Calculated properties

CsYBiH (P3m1)
functional: r2SCAN+D3(BJ)-ATM
remark: without LO-TO splitting
highest optical phonon frequency at Γ: 1269 1/cm